First-principles data

The (100) surface plane of Heusler ScAg₂In (terminated by 2 Ag over ScIn and, on the other side, terminated by ScIn over 2 Ag) was studied in r2SCAN, where its average surface formation energy equals 1.29 J m⁻² and its mean tensile surface stress averaged over in-plane directions equals 2.1 N/m.
Within r2SCAN, the (101̄0) surface plane of hexagonal Er1 Pd1 Zn1 in #189 (terminated by Zn over Pd and, on the other side, terminated by Er1 Pd1 Zn1 over Zn) is found to have an average surface formation energy of 1.35 J m⁻² and a mean tensile surface stress averaged over in-plane directions of 0.4 N/m.
The (100) surface plane of orthorhombic La1 Mg4 Rh1 in #51 (terminated by a half-occupied layer of Mg over Mg and Mg and, on the other side, terminated by a half-occupied layer of Mg over LaMgRh) was studied in r2SCAN, where its average surface formation energy equals 0.94 J m⁻² and its mean tensile surface stress averaged over in-plane directions equals 0.6 N/m.
The (001) surface plane of tetragonal Rh2 Sn1 V1 in #139 (terminated by VSn over 2 Rh and, on the other side, terminated by 2 Rh over VSn) was studied in r2SCAN, where its average surface formation energy equals 2.02 J m⁻² and its mean tensile surface stress averaged over in-plane directions equals 2.8 N/m.
The (111) surface of LaTi2Al20 in Fd-3m (ending in La over 3 Al and, on the other side, ending in 3 Al over 3 Al and 6 Al) was studied in r2SCAN, where its average surface formation energy equals 1.16 J m⁻² and its mean tensile surface stress averaged over in-plane directions equals 1.9 N/m.
Within r2SCAN, the (111) surface plane of cubic Al4 Sc1 Y1 in #216 (terminated by Sc over Al and, on the other side, terminated by 3 Al over Y) is found to have an average surface formation energy of 1.38 J m⁻² and a mean tensile surface stress averaged over in-plane directions of 1.0 N/m.
Within r2SCAN, the (001) surface plane of orthorhombic Au1 Na4 Tl1 in #69 (terminated by Na over 2 Au and, on the other side, terminated by 2 Na over Tl) is found to have an average surface formation energy of 0.40 J m⁻² and a mean tensile surface stress averaged over in-plane directions of 0.6 N/m.
Within r2SCAN, the (001) surface plane of tetragonal As2 Mn3 O2 Sr2 in #139 (terminated by As over 2 Mn and, on the other side, terminated by Sr over MnO₂) is found to have an average surface formation energy of 1.29 J m⁻² and a mean tensile surface stress averaged over in-plane directions of 0.5 N/m.
The (110) surface plane of cubic Ca1 Pb3 in #221 (terminated by CaPb over 2 Pb and, on the other side, terminated by 2 Pb over CaPb) was studied in r2SCAN, where its average surface formation energy equals 0.54 J m⁻² and its mean tensile surface stress averaged over in-plane directions equals 0.8 N/m.
The (01-12) surface of ZrTi3Sb4 in R3 (ending in half a plane of Sb over Sb and TiSb and, on the other side, ending in half a plane of Sb over TiSb) was studied in r2SCAN, where its average surface formation energy equals 1.10 J m⁻² and its mean tensile surface stress averaged over in-plane directions equals 2.2 N/m.
Within r2SCAN, the (011) surface plane of monoclinic Ge4 Pt1 Rh3 in #6 (terminated by 2 Ge over 2 Rh and, on the other side, terminated by 2 Ge over RhPt) is found to have an average surface formation energy of 1.35 J m⁻² and a mean tensile surface stress averaged over in-plane directions of -0.5 N/m.
Within r2SCAN, the (001) surface plane of tetragonal Cu1 Mg6 O8 Zn1 in #123 (terminated by MgZnO₂ over Mg₂O₂ and, on the other side, terminated by Mg₂O₂ over CuMgO₂) is found to have an average surface formation energy of 1.02 J m⁻² and a mean tensile surface stress averaged over in-plane directions of 3.7 N/m.
The (001) surface plane of orthorhombic Ba1 Ge2 Ru2 in #70 (terminated by 2 Ru over BaGe₂ and, on the other side, terminated by BaGe₂ over 2 Ru) was studied in r2SCAN, where its average surface formation energy equals 1.81 J m⁻² and its mean tensile surface stress averaged over in-plane directions equals 1.2 N/m.
Within r2SCAN, the (100) surface plane of CsCl-type LaCd in #221 (terminated by La over Cd and, on the other side, terminated by Cd over La) is found to have an average surface formation energy of 0.97 J m⁻² and a mean tensile surface stress averaged over in-plane directions of 0.8 N/m.
Within r2SCAN, the (0001) surface plane of hexagonal Al7 C3 N3 in #186 (terminated by Al over C) is found to have an average surface formation energy of 1.16 J m⁻² and a mean tensile surface stress averaged over in-plane directions of 2.7 N/m.
The (110) surface plane of weberite-type Pr₃NbO₇ (terminated by a half-occupied layer of O over O and, on the other side, terminated by a half-occupied layer of O over 3 O) was studied in r2SCAN, where its average surface formation energy equals 0.93 J m⁻² and its mean tensile surface stress averaged over in-plane directions equals 1.5 N/m.
The (010) surface plane of triclinic ordered NiGe₀.₁₂₅Si₀.₈₇₅ in #2 (terminated by Ni over Si and Ge and, on the other side, terminated by Si over Ni, Ni, Si, Ni, Si and Ge) was studied in r2SCAN, where its average surface formation energy equals 1.83 J m⁻² and its mean tensile surface stress averaged over in-plane directions equals 2.3 N/m.
The (110) surface plane of monoclinic ordered AgAlTe₁.₅S₀.₅ in #5 (terminated by S over Al and, on the other side, terminated by Ag over Te) was studied in r2SCAN+rVV10, where its average surface formation energy equals 0.46 J m⁻² and its mean tensile surface stress averaged over in-plane directions equals -0.1 N/m.
Within r2SCAN, the (001) surface plane of orthorhombic Bi1 S2 Sc4 in #63 (terminated by Sc over S, Sc and S and, on the other side, terminated by ScBi over Sc) is found to have an average surface formation energy of 1.18 J m⁻² and a mean tensile surface stress averaged over in-plane directions of 1.0 N/m.
The (101) surface plane of tetragonal Bi1 Hf2 In1 Pd2 in #122 (terminated by HfBi over Pd and HfIn and, on the other side, terminated by Pd over HfBi, Pd and HfIn) was studied in r2SCAN, where its average surface formation energy equals 1.51 J m⁻² and its mean tensile surface stress averaged over in-plane directions equals 1.4 N/m.
Within r2SCAN, the (001) surface of LaIrGe3 in I4mm (ending in La over Ge and, on the other side, ending in Ir over 2 Ge) is found to have an average surface formation energy of 1.57 J m⁻² and a mean tensile surface stress averaged over in-plane directions of -0.1 N/m.
Within r2SCAN, the (102) surface plane of tetragonal ordered CuIn₀.₅Ga₀.₅S₂ in #82 (terminated by S over Cu₂InGaS₂) is found to have an average surface formation energy of 0.59 J m⁻², an offset of occupied surface levels above the VB edge of 0.17 eV and a mean tensile surface stress averaged over in-plane directions of 0.2 N/m.
The (001) surface plane of tetragonal As1 B1 Si2 in #122 (terminated by a half-occupied layer of BAs over 2 Si) was studied in r2SCAN, where its average surface formation energy equals 1.73 J m⁻² and its mean tensile surface stress averaged over in-plane directions equals 1.8 N/m.
The (111) surface plane of cubic Cu2 Li1 Si1 in #225 (terminated by Li over Cu and, on the other side, terminated by Cu over Si) was studied in r2SCAN, where its average surface formation energy equals 1.07 J m⁻² and its mean tensile surface stress averaged over in-plane directions equals 0.5 N/m.
Within r2SCAN, the (100) surface plane of cubic Cu2 O4 Zn1 in #227 (terminated by a half-occupied layer of Zn over 2 O) is found to have an average surface formation energy of 1.27 J m⁻² and a mean tensile surface stress averaged over in-plane directions of 2.0 N/m.
Within r2SCAN, the (101) surface plane of orthorhombic Ge1 Ir2 Mg2 in #71 (terminated by Ge over Mg and, on the other side, terminated by Mg over 2 Ir) is found to have an average surface formation energy of 1.49 J m⁻² and a mean tensile surface stress averaged over in-plane directions of 1.5 N/m.
The (001) surface of Ti2ZnB2 in Cmmm (ending in ZnB2 over 2 Ti and, on the other side, ending in 2 Ti over ZnB2) was studied in r2SCAN, where its average surface formation energy equals 3.09 J m⁻² and its mean tensile surface stress averaged over in-plane directions equals 1.2 N/m.
Within r2SCAN, the (011) surface of Zr5Pd9P7 in Amm2 (ending in half a plane of P over Pd) is found to have an average surface formation energy of 1.49 J m⁻² and a mean tensile surface stress averaged over in-plane directions of 1.9 N/m.
The (001) surface plane of orthorhombic Ir1 La2 Mg4 Rh1 in #38 (terminated by La over 2 Mg) was studied in r2SCAN, where its average surface formation energy equals 0.82 J m⁻² and its mean tensile surface stress averaged over in-plane directions equals 1.5 N/m.
The (001) surface plane of monoclinic Fe1 Ni2 in #12 (terminated by Fe over Ni and, on the other side, terminated by Ni over Fe) was studied in r2SCAN, where its average surface formation energy equals 2.66 J m⁻² and its mean tensile surface stress averaged over in-plane directions equals 2.1 N/m.
The (111) surface of Cu3SiO4 in I-42m (ending in O over CuSi and, on the other side, ending in O over 2 Cu) was studied in r2SCAN, where its average surface formation energy equals 0.71 J m⁻² and its mean tensile surface stress averaged over in-plane directions equals 0.9 N/m.
The (100) surface plane of tetragonal N5 Y4 Zr1 in #87 (terminated by Y over N and, on the other side, terminated by YN over ZrN) was studied in r2SCAN, where its average surface formation energy equals 1.64 J m⁻² and its mean tensile surface stress averaged over in-plane directions equals 1.5 N/m.